Simulation summary

We ran DFT-r2SCAN on an In atom (bonded to 6 O; 3.50 Å from the defect) at interstitial H (charge +1; as a hydroxyl; nearest metals In at 2.5 Å, In at 2.5 Å, In at 2.6 Å, In at 2.9 Å and Ga at 3.0 Å) in a-In-Ga-O (cation ratio In:Ga = 2:1) (remark: such values missed their lab check, which had only other elements; a learned potential made the glass) and found that its quadrupole coupling constant C_Q of ¹¹⁵In is -242 MHz and its EFG tensor asymmetry is 0.62.